SiF<sub>4</sub> on an AlN(0001) slab with NH<sub>2</sub> on three out of four top Al atoms and NH<sub>3</sub> on the others, associative (non-dissociative) adsorption at 1.00 nm⁻² by r²SCAN+rVV10 (remark: the slab has an unscreened polarization field) -> net charge of the adsorbed species by Bader partitioning -0.04 e, E<sub>vac</sub>(after adsorption) − E<sub>vac</sub>(before adsorption) 0.40 eV
clean Ru(0001), reaction [C2H5O]* + Ru(PhEt)(Et-chd) → [C2H5O]Ru(PhEt)* + Et-chd (Ru(PhEt)(Et-chd) = (1-ethyl-1,4-cyclohexadiene)(ethylbenzene)ruthenium) at a full inhibitor layer of ethanol (bound by EtOH → C2H5O* + ½ H2; 5.7 per nm²), less one molecule per cell,, 10 Pa gas pressure, 1.57 nm² cell by transition-state theory on r²SCAN+rVV10 (remark: not checked against measurements; from a constrained structure, not a true saddle; the true top may be higher; with estimated vibrations) -> Arrhenius parameter E<sub>a</sub> for the rate constant from the adsorbed state at 250 °C 2.76 eV, log10 of the attempt frequency for reaction from the adsorbed state in s⁻¹ at 250 °C 13.6, log10 k<sub>fwd</sub> (k<sub>fwd</sub> in s⁻¹, adsorbed reactant) at 250 °C -13.0, log10 of the reaction probability per impingement at T = 250 °C -26.8
fluorinated α-Al2O3(0001), with 15.3 F per nm², reaction Al* + 3 F* + 2 CH3OH(g) → Al vacancy + AlF(OCH3)2(g) + 2 HF(g) at a top Al atom (originally bonded to 3 O and 3 F), 1.37 nm² cell by RPBE//r²SCAN+rVV10 (remark: r2SCAN+rVV10 missed its lab check on which materials etch) -> ΔE<sub>rxn</sub> per atom removed (overall reaction) 3.52 eV
amorphous 2:1:2 indium-gallium-zinc oxide, In atom (neighbours O at 2.14, 2.15, 2.17, 2.24 and 2.27 Å; nearest metal Zn at 3.13 Å; 4.27 Å from the defect) at interstitial H (charge 0; as H on metal; nearest metals Zn at 1.7 Å, Ga at 3.0 Å, Zn at 3.4 Å, In at 3.4 Å and In at 3.5 Å) by HSE06 on r²SCAN geometries (remark: a learned potential made the glass; the structure isn't a minimum in HSE06; this method's Ga and In couplings were 30 to 70% too small in two measured radicals; the isotropic part lacks core polarization; this form is never the stable one in HSE06) -> A<sub>iso</sub>(¹¹⁵In) -17.9 MHz, ¹¹⁵In hyperfine coupling tensor principal component (smallest in magnitude) -15.4 MHz, A<sub>mid</sub>(¹¹⁵In) (hyperfine principal value of intermediate magnitude) -19.0 MHz, ¹¹⁵In HFCC (largest-magnitude principal component) -19.5 MHz